Calculated properties

compound & symmetry & experiment & functional & result \\
\hline
ZnPbSn2O6 & Cm & - & mBJ & electron effective mass 0.52 m_e \\
BVO & Cmmm & BiVO4 (C2/c): bulk modulus = 150 GPa & PBEsol & bulk modulus 163 GPa \\